First-principles data

| formula | symmetry | system | functional | remark | result |
|---|---|---|---|---|---|
| O-vacancy defect in a-Al-Sn-Zn-O of metal composition Al:Sn:Zn = 1:2:4 (atomic) | - | - | DD-PBE0 | a learned potential made the glass; not checked against measurements; in r2SCAN it would probably ionise first at most sites; a larger cell would probably lower r2SCAN's barrier at some sites | SD over sites of the lowest one-hop vacancy diffusion barrier, charge state 0 0.52 eV |
| ALD surface step MoOCl₄* + B* → MoOCl₃* + BCl* on Mo(321) with 16.2 nm⁻² of preadsorbed B | - | supercell area of 1.11 nm² | rev-vdW-DF2 | this method missed its lab check on clean surfaces' barriers; the surface itself rearranges; the search may have missed a lower arrangement of the layer; the clean surface's value is doubtful | ΔETS relative to the clean surface (gas-phase reference for both) 3.00 eV |
| TaSi2 | P6222 | free-standing 1.2 nm thick (10-10) film, 17 atomic layers, both faces Si-terminated and cut 0.66 Å above the next Si layer | r2SCAN | not checked against measurements | formation energy per atom relative to the bulk compound at 0 K (chemical potential of excess atoms taken from silicon in the diamond structure) 0.313 eV atom⁻¹; 0 K surface excess energy per nominal area with a diamond-cubic silicon reservoir for off-stoichiometric atoms 2.08 J/m2 |
| oxidative reaction between the HO₂⁻ ion and the Si–H bond of SiH(GeH₃)(OH)–H (model cluster for SiGe) in aqueous medium | - | reactants plus 3 explicit H2O, etchant conc. 1 M, multistep oxidative route | ωB97M-V/C-PCM//B3LYP-D4 | this method missed its lab check; probably too high, as this functional overestimates saddles with a long O-O bond | free energy of activation ΔG_act (25 °C, max. rise from reactants or any prior minimum) 60.0 kJ/mol; log10 of the reaction rate per bond in 1/s from the Eyring equation at 25 °C with 1 M etchant 2.3 |
| Si₀.₅Ge₀.₅(100) with every Si–Ge dimer saturated by OH (on Si) and H (on Ge), adjacent dimers in a row oppositely oriented | - | Zr atom (in C8H25N4Zr; bonded to 4 N, and to O of the surface) of reacted Zr(NMe2)4 (turned into C8H25N4Zr (with H from the slab, on O)), adsorbed at an areal density of 0.82/nm² | HSE06 ΔSCF on r²SCAN+rVV10 geometries | not checked against measurements; one random arrangement of the alloy; other products may be lower; less sure, as electrons probably drifted into a level that the hole pulls down; less sure for a transition metal in a compound | Zr 3d5/2 binding energy shift referenced to Zr bonded to 4 N in gas-phase tetrakis(dimethylamido)zirconium -0.29 eV |
| H-doped MgZnO₂ (Pmc2₁), 6.25% H_O, 2.6×10²¹ cm⁻³ | - | ordered alloy, periodic array of neutral dopants, site beside 2 Mg and 2 Zn, at the undoped r2SCAN lattice, site symmetry m, no spin-orbit coupling | r2SCAN | not checked against measurements | computed band gap of the pristine host 2.657 eV |
| 8-formula-unit BaTiO₃ perovskite supercell with 4 Ca substituted for Ba and 4 Hf for Ti | - | one special quasirandom structure, stress-free, space group P1, pseudo-cubic axes ordered a ≤ b ≤ c | r²SCAN+rVV10 | not checked against measurements; the perovskite cell's tilts and polarity may come from its cation order | largest cell-angle deviation Δθ_max from 90° 0.1 degrees |
| clean monoclinic HfO₂(001) surface | - | surface Hf atom (bonded to 6 O; 0.9 Å below the adsorbate-free surface's top heavy atom) beside intact adsorbed hexafluorobutadiene, adsorbed at an areal density of 0.95/nm² | r²SCAN ΔSCF on r²SCAN+rVV10 geometries | its lab check passed, but had no case like this; the surface is metastable, as it has a lower form; its calibration, in a metal, may not carry over; at best metastable, as a reacted form is lower; a bond of the surface opens; less sure for a transition metal in a compound | Hf 4f7/2 core ionization energy (relative to the vacuum level of the surface with no adsorbate, calibrated using one experimental peak) 22.14 eV |
| beta-Ga2O3 | C2/m | Na on Ga's site, on the Ga site with 6 O neighbours at a mean 2.00 Å, net spin 1 μB at charge -1 and 0 μB at charge -2 | HSE06 | such values missed their lab check | structural relaxation energy of the q = -1 state from the atomic positions of the q = -2 state 0.93 eV; SHR in charge state -1, from the geometry of charge state -2 24; effective phonon energy at charge -1, -1/-2 configuration coordinate 30 meV; structural relaxation energy of the q = -2 state from the atomic positions of the q = -1 state 1.30 eV; SHR in charge state -2, from the geometry of charge state -1 31; effective phonon energy at charge -2, -1/-2 configuration coordinate 36 meV |
| amorphous SiO_x (x = 1.5) in a supercell of composition Si₄₄O₆₆ | - | reaction Si-O + NH3 → Si-NH2 + H-O of one molecule with one Si-O bond, one typical 1.62 Å bond, attacked Si coordination: 3 O + 1 Si, leaving O coordination: 2 Si, angle at leaving O: 150° | r²SCAN+rVV10 | the glass is a bond-switching model | change in zero-point energy on forming the prereaction complex from the gas-phase molecule and the empty glass 0.05 eV; zero-point energy (ZPE) contribution to the transition state energy, referenced to the isolated molecule and the empty glass 0.02 eV |
| α-cristobalite SiO₂(101) slab bearing 4.9 NH₂ per square nanometer of surface | - | band of the rock of CH3 bonded to C (mixed with the C-C stretch of CH3 bonded to C; the 2nd highest in wavenumber of 3 such; 3 modes per cell) at the reacting site after the step N-H* + Hf(NEtMe)4 → N-Hf(NEtMe)3* + HNEtMe, 1.6 nm² surface cell | PBEsol | not checked against measurements; one of several forms of this termination; the product may have lower forms | integrated IR absorption intensity per cell, polarised along the surface normal 1.2 km/mol |
| 4H-carborundum | - | Cl at the C position complexed with vanadium at the Si position, 4H polytype, charge +3, spin 1/2, on the quasi-cubic site of C and the quasi-cubic site of Si, about Cs symmetry, nucleus: Si with 4 C at 1.85 to 1.94 Å and 1 V at 2.62 Å, 2.62 Å from the atom with the most spin, mean of 2 alike | PBEsol on HSE06 geometries | the isotropic part lacks core polarization | isotropic ²⁹Si hyperfine parameter A_iso -31.0 MHz; anisotropic ²⁹Si hyperfine constant b (A∥ = a + 2b) -1.05 MHz |